{"formula": "Au on Ru's site in amorphous Ru72B28", "case": "mean over sites", "xc": "RPBE on r2SCAN geometries", "remark": "the same calculation in r2SCAN missed its lab check; a learned potential made the glass; some hops end in hardly any well; some hops differ from the host atom's; sites were chosen for an easy hop of the host's atom", "ΔQ relative to Ru self-diffusion (ΔEm − Eb, vacancy mechanism, Eb > 0 for attraction) [eV]": -0.72}